When SnS (Pnma) is measured, the electron affinity is 3.65 eV (single crystal, 300 K, XPS and IPES). When a (010)-oriented surface of tin(II) sulfide (SnS) (space group Pnma) (t_film = 6.0 Å) is calculated with HSE06, the EA is 4.10 eV.

When the (11-20) surface of TiCrC2 (space group R-3m) (4.4 Å film) is calculated with r²SCAN+rVV10, the DOS near EF (about ±0.2 eV) is 0.518 states/eV per atom.